{"formula": "chalcopyrite MgGeP2", "xc": "HSE06+D3", "volume per atom [Å³ per atom]": 21}
{"formula": "NaLiAl3SbTe4", "sg": "P1, No. 1", "xc": "r²SCAN+rVV10", "volume per atom [Å³ per atom]": 31}
{"formula": "Cu13O7", "sg": "C2/m, No. 12", "xc": "r²SCAN+U+rVV10", "volume per atom [Å³ per atom]": 13}
{"formula": "SrTa2N2", "sg": "R-3m", "xc": "r²SCAN", "volume per atom [Å³ per atom]": 14}
{"formula": "ordered Ca7Sn0.5Ge8.5O24", "sg": "P1, No. 1", "xc": "r²SCAN", "volume per atom [Å³ per atom]": 12}
{"formula": "Cu2Cd2Zn5GeS10", "sg": "Pmm2, No. 25", "xc": "r²SCAN+rVV10", "volume per atom [Å³ per atom]": 20}
{"formula": "Ni2Cu4Sn5", "sg": "C2/c, No. 15", "xc": "r²SCAN", "volume per atom [Å³ per atom]": 17}
{"formula": "HgPtS2", "sg": "P21/c", "xc": "r²SCAN+rVV10", "volume per atom [Å³ per atom]": 21}